Computed values

W2CoIrSi2 [R-3m], on the lattice of W2CoNiSi2 by r2SCAN meta-GGA => ⟨dNN⟩ 2.368 angstrom, mean distance d_avg of the 8 nearest atoms from the Ir site 2.465 angstrom